{"compound": "corundum (Al2O3)", "system": "substitutional C on the Al site neighboring substitutional Zn on the Al site, charge -1, spin 1/2, about C1 symmetry, nucleus: Al with 6 O at 1.76 to 2.22 Å, 3.21 Å from the atom with the most spin", "method": "DD-PBE0 on HSE06 geometries", "e²qQ/h of ²⁷Al [MHz]": 9.70, "spin-up minus spin-down electron count in the atom's Voronoi cell [electrons]": 0.006}